Calculated properties

a-InGaZnO₄ at a low density of 4.75 g/cm³, O atom (bonded to 1 In, 1 Ga and 1 Zn; 3.38 Å from the defect) at interstitial H (charge +1; as a hydroxyl; nearest metals Ga at 2.4 Å, In at 2.6 Å, Zn at 2.8 Å, Ga at 3.2 Å and Zn at 3.3 Å); r²SCAN (remark: not checked against measurements; a learned potential made the glass; without the cell's charged background, about 0.2 eV higher per unit of positive charge; with the core hole its sign may differ); O 1s binding energy shift without final-state effects, relative to the O average in the defect-free film: 0.48 eV; initial-state O 1s core-level binding energy shift relative to the same atom in the defect-free structure: 0.09 eV